Simulation summary

Compound & Space group & System & Method & Result \\
\hline
scheelite ZrGeO$_4$ & - & (001) surface, 10.5 Å film & DFT-r2SCAN & mean distance to the nearest neighbour 1.832 Å; distance between the film's outermost nuclei 9.726 Å; shortest distance between two atoms 1.774 Å \\
SnGeSeTe & No. 160 & (11$\bar{2}$0) surface, 8.5 Å film & DFT-PBE & mean distance to the nearest neighbour 2.716 Å; distance between the film's outermost nuclei 6.539 Å; shortest distance between two atoms 2.633 Å \\
BiScSe$_2$Te & No. 160 & 2D form, 1 layer & PBE+D3(BJ) & mean distance to the nearest neighbour 2.835 Å; height between the outermost atoms 6.857 Å; lattice constant a 4.047 Å \\
epsilon-TiO & - & (10$\bar{1}$0) surface, 11.4 Å film & DFT (LDA) & mean distance to the nearest neighbour 1.987 Å; distance between the film's outermost nuclei 9.580 Å; shortest distance between two atoms 1.947 Å \\